When a surface Mo atom (bonded to 10 Mo, and to 2 C of the adsorbate; 0.2 Å above the adsorbate-free surface's top heavy atom) beside intact adsorbed pyrrole on bare Mo(110) slab (coverage 0.89 per nm²) is calculated with r²SCAN ΔSCF on r²SCAN+rVV10 geometries (remark: its lab check passed, but had no case like this), the core-level Mo 3d5/2 binding energy (from the Fermi level, calibrated to one measured line) is 227.99 eV, the core-level Mo 3d5/2 binding-energy shift (relative to the substrate's own line) is 0.09 eV, the initial-state part of the Mo 3d5/2 shift (relative to the substrate's own line) is 0.23 eV and the final-state (screening) part of the Mo 3d5/2 shift (relative to the substrate's own line) is -0.14 eV.